Calculated properties

formula, symmetry, method, result
Ir2NiMg, Cm, r2SCAN meta-GGA, nearest-neighbour Mg–Ni distance 2.57 Å; nearest-neighbour Ni–Ir distance 2.57 Å; dNN(Ir–Ir) 2.60 Å
MgPH, C2, r2SCAN meta-GGA, nearest-neighbour P–H distance 1.42 Å; nearest-neighbour Mg–P distance 2.58 Å
C10H13NaO9, P-1, r2SCAN+rVV10, nearest-neighbour H–O distance 0.97 Å; nearest-neighbour H–C distance 1.08 Å; nearest-neighbour C–O distance 1.23 Å; dNN(C–C) 1.47 Å; nearest-neighbour Na–O distance 2.27 Å
C11H17NO9Zn, P1, r2SCAN+rVV10, nearest-neighbour H–O distance 0.97 Å; nearest-neighbour N–H distance 1.02 Å; nearest-neighbour H–C distance 1.08 Å; nearest-neighbour C–O distance 1.25 Å; dNN(C–C) 1.38 Å; nearest-neighbour Zn–O distance 2.02 Å
Rb2Hg2UI6, C2/m, r2SCAN+rVV10, nearest-neighbour U–I distance 3.02 Å; nearest-neighbour Rb–I distance 3.64 Å; nearest-neighbour Hg–I distance 3.68 Å
C11H17Cl3O4, P2_1, r2SCAN+rVV10, nearest-neighbour H–O distance 0.99 Å; nearest-neighbour C–H distance 1.09 Å; nearest-neighbour C–O distance 1.22 Å; nearest-neighbour C–Cl distance 1.76 Å
ScCuBaTe3, P2_1/m, r2SCAN+rVV10, nearest-neighbour Cu–Te distance 2.64 Å; nearest-neighbour Sc–Te distance 2.88 Å; nearest-neighbour Ba–Te distance 3.45 Å
AlMn2YC, Cmcm, r2SCAN meta-GGA, nearest-neighbour Mn–C distance 1.86 Å; nearest-neighbour Mn–Al distance 2.49 Å; nearest-neighbour Y–C distance 2.69 Å
Ni2MgLa6, Immm, r2SCAN meta-GGA, nearest-neighbour La–Ni distance 2.57 Å; nearest-neighbour Mg–Ni distance 3.00 Å; nearest-neighbour La–Mg distance 3.21 Å
RhAuTe4, C2/m, r2SCAN+rVV10, nearest-neighbour Rh–Te distance 2.63 Å; nearest-neighbour Au–Te distance 2.70 Å
Pt4PdMg, P2_1/m, r2SCAN meta-GGA, nearest-neighbour Mg–Pd distance 2.67 Å; dNN(Pt–Pt) 2.71 Å
NiRhO2, R-3m, r2SCAN+U, nearest-neighbour Rh–O distance 1.90 Å; nearest-neighbour Ni–O distance 1.98 Å
TaRuSr2O6, Fm-3m, r2SCAN meta-GGA, nearest-neighbour Ta–O distance 1.97 Å; nearest-neighbour Ru–O distance 2.01 Å; nearest-neighbour Sr–O distance 2.82 Å
InSr2GeTe5, Cmc2_1, r2SCAN+rVV10, nearest-neighbour Ge–Te distance 2.68 Å; nearest-neighbour In–Te distance 2.75 Å; nearest-neighbour Sr–Te distance 3.33 Å
Ni2Sb3As, Pm, r2SCAN meta-GGA, nearest-neighbour Ni–As distance 2.40 Å; nearest-neighbour Ni–Sb distance 2.50 Å
Nd3Co4Sn13, Pm-3n, r2SCAN meta-GGA, nearest-neighbour Co–Sn distance 2.60 Å; dNN(Sn–Sn) 3.03 Å; nearest-neighbour Nd–Sn distance 3.31 Å
calcium gallium sulfide (CaGa2S4), Fddd, r2SCAN meta-GGA, nearest-neighbour Ga–S distance 2.25 Å; nearest-neighbour Ca–S distance 3.00 Å
Zn5RhLa6, Immm, r2SCAN meta-GGA, nearest-neighbour La–Rh distance 3.07 Å; nearest-neighbour La–Zn distance 3.16 Å
GaRhZr, Pnma, r2SCAN meta-GGA, nearest-neighbour Rh–Ga distance 2.49 Å; nearest-neighbour Zr–Ga distance 2.87 Å
N2H8OsBr6, I4/mmm, r2SCAN+rVV10, nearest-neighbour N–H distance 1.03 Å; nearest-neighbour Os–Br distance 2.46 Å
Pt2SrSb2, I4/mmm, r2SCAN meta-GGA, nearest-neighbour Pt–Sb distance 2.66 Å; nearest-neighbour Sr–Pt distance 3.58 Å
BaScSe2, R-3m, r2SCAN+rVV10, nearest-neighbour Sc–Se distance 2.78 Å; nearest-neighbour Ba–Se distance 3.21 Å
BaAuAl6, P4/mmm, r2SCAN meta-GGA, nearest-neighbour Au–Al distance 2.65 Å; dNN(Al–Al) 2.66 Å; nearest-neighbour Ba–Al distance 3.42 Å
Ir12Zr4B15, P-1, r2SCAN meta-GGA, dNN(B–B) 1.76 Å; nearest-neighbour Ir–B distance 2.13 Å; nearest-neighbour Zr–B distance 2.54 Å
V2Cu2BaO8, I-42d, r2SCAN+U, nearest-neighbour V–O distance 1.67 Å; nearest-neighbour Cu–O distance 1.93 Å; nearest-neighbour Ba–O distance 2.75 Å
Sc5ZrAl4, P4/mmm, r2SCAN meta-GGA, nearest-neighbour Sc–Al distance 2.92 Å; nearest-neighbour Sc–Zr distance 3.17 Å
Ta2PdAl3, P63/mmc, r2SCAN meta-GGA, nearest-neighbour Pd–Al distance 2.51 Å; dNN(Ta–Ta) 2.86 Å
V2CS2, R-3m, r2SCAN+rVV10, nearest-neighbour V–C distance 2.07 Å; nearest-neighbour V–S distance 2.35 Å
Al2CoSc, Cmcm, r2SCAN meta-GGA, nearest-neighbour Co–Al distance 2.42 Å; nearest-neighbour Sc–Co distance 2.58 Å
Ga2Cu2La, I4/mmm, r2SCAN meta-GGA, nearest-neighbour Cu–Ga distance 2.47 Å; nearest-neighbour La–Cu distance 3.27 Å
V2TiAg2S6, C2/m, r2SCAN meta-GGA, nearest-neighbour V–S distance 2.33 Å; nearest-neighbour Ag–S distance 2.36 Å; nearest-neighbour Ti–S distance 2.42 Å
Bi5La6Te, C2/m, r2SCAN+rVV10, nearest-neighbour La–Bi distance 3.28 Å; nearest-neighbour La–Te distance 3.32 Å